C2/m As2Te3(201)/Fddd Sc2Te3(001) heterojunction; r²SCAN+rVV10 with HSE06 band edges; VBO (film − the substrate) -0.67 eV; CBO (film − the substrate) -0.34 eV
Fm-3m GeTe(100)/I-43d Th3P4(100) heterojunction; r²SCAN+rVV10 with HSE06 band edges; VBO (film − the substrate) 0.19 eV; CBO (film − the substrate) -0.08 eV
Fm-3m PbS(110)/I4/mmm Bi2O2Se(103) heterojunction; r²SCAN+rVV10 with HSE06 band edges; VBO (film − the substrate) 0.85 eV
P21/c La2SiO5(010)/Pnnm In4Te3(010) heterojunction; r²SCAN+rVV10 with HSE06 band edges; VBO (film − the substrate) -3.29 eV; CBO (film − the substrate) 2.48 eV
Fm-3m SrF2(110)/Pm-3m CsBr(110) heterojunction; r²SCAN+rVV10 with HSE06 band edges; VBO (film − the substrate) -3.18 eV; CBO (film − the substrate) 0.33 eV
Pmc21 ScAlN2(010) [wurtzite (10-10)]/Pca21 ZrO2(100) heterojunction; r²SCAN+rVV10 with HSE06 band edges; VBO (film − the substrate) 1.90 eV; CBO (film − the substrate) 0.61 eV
I4/mmm Sr2TiO4(001) on P63/mmc SrCuAs(10-10); r²SCAN+rVV10 with HSE06 band edges; VBO (film − the substrate) -2.91 eV; CBO (film − the substrate) 0.10 eV
I-42d CuInTe2(001)/P4/nmm SnO(001) heterojunction; r²SCAN+rVV10 with HSE06 band edges; VBO (film − the substrate) 0.16 eV; CBO (film − the substrate) 0.75 eV